Formula, Space group, Method, Remark, Mean electron effective mass [electron masses]
AuIF6, Immm, r2SCAN, doubtful, 0.56